Simulation summary

Cl3 F6 Sb1 in P2_1/c; r²SCAN+D4; magnetic moment per atom 0.00 μ_B/atom